First-principles data

formula  space group  method  remark  bulk over shear modulus  longitudinal sound speed [km/s]  transverse sound speed [km/s]  mean sound speed [km/s]  Debye temperature [K]  minimum lattice thermal conductivity [W/(m K)]
Cu4Zn3  Immm, No. 71  r2SCAN meta-GGA  metallic, and in good metals electrons carry most of the heat  3.42  4.70  2.16  2.43  313  0.94
NiRhZnIn  Pmmm, No. 47  r2SCAN meta-GGA  metallic, and in good metals electrons carry most of the heat  2.41  5.07  2.62  2.93  360  0.98
Ti8CO3  C2/m, No. 12  r2SCAN meta-GGA  metallic, and in good metals electrons carry most of the heat  1.59  8.36  4.88  5.42  698  1.9
Sc2Cu3Zn  P6_3/mmc, No. 194  r2SCAN meta-GGA  metallic, and in good metals electrons carry most of the heat  2.28  5.26  2.77  3.09  372  0.98